{"compound": "rhombohedral GaBP₂", "space_group": "No. 160", "system": "neutral vacant P site (next to 3 B and 1 Ga), in-plane biaxial strain of +1%, (0001) orientation (pseudocubic {111}), 28-atom simulation cell, elemental phases as reference", "method": "SevenNet-0 (machine-learned potential)", "formation energy [eV]": 2.15}
{"compound": "InGaS3", "space_group": "Cc", "method": "PET-OMAD-S (machine-learned potential)", "formation energy [eV/atom]": -0.61}
{"compound": "rhombohedral Al₅P₂As₃", "space_group": "No. 160", "method": "DFT (PBE)", "lowest optical phonon at the zone centre (negative if imaginary) [cm⁻¹]": 55.48}
{"compound": "GaAl4Sb5", "space_group": "Imm2", "method": "HSE06@PBE", "calculated band gap [eV]": 1.52, "measured": "Al0.8Ga0.2Sb (alloy, F-43m): band gap 1.49 eV (300 K, cast ingot, p-type 8.6e17 to 2.8e18 cm-3, optical)"}
{"compound": "orthorhombic MgZnO₂", "space_group": "No. 59", "system": "(100)-oriented surface, 7.6-Å-thick slab", "method": "DFT (PBE)", "ionization potential [eV]": 4.81}
{"compound": "Zr2As3Se", "space_group": "P4mm", "system": "S substituting for Se, 1 in 4", "method": "r2SCAN+rVV10", "density of states within about 0.4 eV of the Fermi level [states/eV per atom]": 0.209}
{"compound": "monoclinic CoGe", "system": "(100)-oriented surface, 11.4-Å-thick slab", "method": "PET-OMat-S (machine-learned potential)", "surface energy [J/m2]": 1.66}
{"compound": "hexagonal BN", "space_group": "No. 187", "system": "neutral vacant N site (site 2 of 2), 36-atom cell, N-rich growth conditions", "method": "r2SCAN meta-GGA", "remark": "doubtful: it includes the strain energy of another functional's geometry", "formation energy [eV]": 8.41}
{"compound": "tetragonal Au₃CuIn₂", "space_group": "No. 99", "system": "(110)-oriented surface, 5.0-Å-thick slab", "method": "r2SCAN+D4", "remark": "doubtful", "density of states within about 0.2 eV of the Fermi level [states/eV per atom]": 0.337}
{"compound": "monoclinic GeSi₅N₈", "space_group": "No. 6", "system": "Ga on the Si site (site 3 of 5), substituted fraction x = 1/10", "method": "DFT (PBE)", "remark": "doubtful: it includes the strain energy of another functional's geometry", "substitution energy [eV]": 3.41}
{"compound": "SnSi7C8", "space_group": "R3m", "system": "N substituting for C (site 7 of 8), 4.17% N", "method": "DFT (PBEsol)", "remark": "doubtful", "net spin moment of the cell [μB]": 0.369, "largest spin moment on one atom [μB]": 0.034}
{"compound": "trigonal GaInAsSb", "space_group": "No. 156", "method": "DFT (PBE)", "formation energy [eV/atom]": -0.19}
{"compound": "zinc-blende HgSe", "space_group": "No. 216", "system": "(110)-oriented surface, 8.7-Å-thick slab", "method": "HSE06 hybrid DFT", "ionization potential [eV]": 5.81, "measured": "HgSe (F-43m): ionisation energy 5.8 eV (photoelectric threshold)"}
{"compound": "rhombohedral In₂Ga₂PAs₃", "space_group": "No. 160", "system": "Ge on the As site (next to 1 Ga and 3 In), 8.33% Ge-doped", "method": "HSE06 hybrid DFT", "calculated widest gap near the Fermi level [eV]": 0.259, "calculated gap between filled and empty levels [eV]": 0.000}
{"compound": "SnPbPt2S3Se5", "system": "sheet", "method": "DFT (PBE)", "formation energy [eV/atom]": -0.31}
{"compound": "monoclinic HfSi₃O₈", "space_group": "No. 12", "system": "neutral vacant Si site (site 2 of 2), supercell size: 24 atoms", "method": "DFT (PBEsol)", "mean outward shift of the defect site's first shell of neighbours [Å]": 0.151, "largest shift of a host atom [Å]": 0.369}